Computed values

Hf2Pt3 (I4/mmm) by r2SCAN+rVV10 → calculated band gap 0.0 eV
TaNbO2N2 (C2/m) by r²SCAN → calculated band gap 2.3 eV